Calculated properties

[DFT-r2SCAN] Au6Ag5In, (001)-oriented film, approximately 12 Å in thickness, {110}-oriented with respect to the parent tetragonal axes (remark: doubtful): density of states within about 0.2 eV of the Fermi energy = 0.344 states/eV per atom
[optB86b-vdW] Cr5Al (space group Cmmm) (remark: doubtful): density of states within about 0.2 eV of the Fermi energy = 0.570 states/eV per atom, spin polarisation near the Fermi level = 13.64 %, largest single-site spin moment (m_max) = 1.597 Bohr magnetons
[DFT-r2SCAN] LaAg2SnGe (space group I4mm, No. 107): density of states within about 0.2 eV of the Fermi energy = 0.233 states/eV per atom
[DFT-PBEsol] Co3Cu5 (space group R-3m, No. 166), (11-20) facet, 4.9 Å thick: density of states within about 0.2 eV of the Fermi energy = 0.882 states/eV per atom, spin polarisation near the Fermi level = -50.39 %, largest single-site spin moment (m_max) = 1.840 Bohr magnetons
[SG4] Au13Cu2 (space group P-1, No. 2), (110) facet, 7.9 Å thick: density of states within about 0.2 eV of the Fermi energy = 0.286 states/eV per atom
[BEEF-vdW] HfAu2Al (space group P6_3/mmc, No. 194), (10-10) facet, 7.6 Å thick (remark: doubtful): density of states within about 0.2 eV of the Fermi energy = 0.573 states/eV per atom
[DFT-PBEsol] AuAg2Sn (space group I-4m2, No. 119), (100) facet, 6.5 Å thick: density of states within about 0.2 eV of the Fermi energy = 0.361 states/eV per atom
[DFT-PBEsol] Ta4Rh5 (space group I4/mmm), (100) surface, 12.6 Å film: density of states within about 0.2 eV of the Fermi energy = 0.805 states/eV per atom